hafnium zirconate (Pc), La–H complex (La_Zr–H_i), polar orthorhombic phase, Hf and Zr in alternate (001) planes, charge -1, spin 1/2, about C1 symmetry, nucleus: La with 8 O at 2.21 to 2.93 Å and 1 H at 2.94 Å, part of the defect, 4.03 Å from the atom with the most spin by HSE06 (remark: hardly checked against measurements for such a metal; this charge is never the stable one; the isotropic part lacks core polarization) -> isotropic HFCC for lanthanum-139 -1.63 MHz, b(¹³⁹La) (A∥ = a_iso + 2b) 0.16 MHz
hexagonal lanthanum(III) oxide (P-3m1), Co-on-La substitution (Co_La), charge +2, spin 3, about Cs symmetry, nucleus: La with 7 O at 2.32 to 2.77 Å, 3.39 Å from the atom with the most spin by DD-PBE0 on HSE06 geometries (remark: hardly checked against measurements for such a metal; a lower, rearranged state exists; the isotropic part lacks core polarization) -> isotropic HFCC for lanthanum-139 6.25 MHz, b(¹³⁹La) (A∥ = a_iso + 2b) 1.56 MHz
m-zirconium oxide, La–Y complex (La_Zr–Y_Zr), charge -1, spin 1/2, about C1 symmetry, nucleus: La with 7 O at 2.26 to 2.45 Å, part of the defect, 2.31 Å from the atom with the most spin by DD-PBE0 on HSE06 geometries (remark: this charge is never the stable one; the isotropic part lacks core polarization) -> isotropic HFCC for lanthanum-139 158 MHz, b(¹³⁹La) (A∥ = a_iso + 2b) 50.7 MHz
sapphire (aluminium oxide), La–Y complex (La_Al–Y_Al), charge +2, spin 1, about C1 symmetry, nucleus: La with 10 O at 2.14 to 2.97 Å, part of the defect, 4.21 Å from the atom with the most spin by r2SCAN on HSE06 geometries (remark: the isotropic part lacks core polarization) -> isotropic HFCC for lanthanum-139 78.2 MHz, b(¹³⁹La) (A∥ = a_iso + 2b) 24.6 MHz
m-hafnium dioxide, La–W complex (La_Hf–W_Hf), charge +2, spin 1/2, about C1 symmetry, nucleus: La with 7 O at 2.30 to 2.42 Å, part of the defect, 4.38 Å from the atom with the most spin by r2SCAN on HSE06 geometries (remark: the isotropic part lacks core polarization) -> isotropic HFCC for lanthanum-139 127 MHz, b(¹³⁹La) (A∥ = a_iso + 2b) 39.6 MHz
zircon-type ZrSiO4, La–vacancy complex (La_Zr–V_O), charge -2, spin 1/2, about Cs symmetry, nucleus: La with 7 O at 2.33 to 2.60 Å, part of the defect, 3.49 Å from the atom with the most spin by PBEsol on HSE06 geometries (remark: hardly checked against measurements for such a metal; the isotropic part lacks core polarization) -> isotropic HFCC for lanthanum-139 -11.6 MHz, b(¹³⁹La) (A∥ = a_iso + 2b) -8.24 MHz